{"formula": "Zn2ZrO4", "sg": "Imma", "xc": "DFT (r2SCAN)", "remark": "without LO-TO splitting", "ω_max(Γ) [1/cm]": 668}
{"formula": "BeSe₂", "sg": "No. 205", "xc": "DFT (r2SCAN)", "remark": "doubtful", "direction-averaged optical dielectric constant": 10.68, "direction-averaged n(0)": 3.267}
{"formula": "Sn₄Pb", "sg": "No. 87", "xc": "hybrid DFT (HSE06)", "atomic volume [Å3/atom]": 28.0}
{"formula": "GaAl₅SbAs₅", "sg": "No. 156", "case": "(0001) biaxial strain, ε = -3%", "xc": "evGW0@r2SCAN", "computed VBM–CBM gap [eV]": 1.09}
{"formula": "Ga3B2P5", "sg": "R3m", "xc": "DFT (PBEsol)", "C13 [GPa]": 50.03, "C33 [GPa]": 255.5, "C44 [GPa]": 60.85, "Poisson's ratio (Voigt–Reuss–Hill average)": 0.229, "estimated Vickers hardness (empirical correlation) [GPa]": 10.47, "longitudinal sound speed in the polycrystalline material [km s⁻¹]": 7.139}
{"formula": "In₄Al₃NP₆", "sg": "No. 160", "xc": "DFT (PBEsol)", "computed VBM–CBM gap [eV]": 0.00}
{"formula": "ordered InAs₀.₈Sb₀.₂", "sg": "No. 119", "case": "uniaxial strain ∥ [001]: +1.6%", "xc": "WC", "atomic volume [Å3/atom]": 29.9}
{"formula": "Ge₂SnTe₄", "sg": "No. 12", "xc": "DFT (r2SCAN)", "average DOS within approximately ±0.4 eV of the Fermi level [states/eV per atom]": 0.374}
{"formula": "Pt₂NiGa", "sg": "No. 123", "case": "under +4.5% shear between [001] and [100]", "xc": "DFT (r2SCAN)", "net magnetic moment μ [μB/atom]": 0.22}
{"formula": "NbPd₂Al", "sg": "No. 123", "case": "at p = 8 GPa", "xc": "hybrid DFT (HSE06)", "minimum optical phonon frequency ω_min at the Γ point (imaginary modes negative) [1/cm]": 123.9}
{"formula": "In₃Ge", "sg": "No. 139", "xc": "DFT (PBEsol)", "minimum optical phonon frequency ω_min at the Γ point (imaginary modes negative) [1/cm]": 39.70}
{"formula": "ordered AuAl₀.₅Ga₀.₅S₂", "sg": "No. 82", "xc": "DFT (PBEsol)", "average electron effective mass [m_0]": 0.08}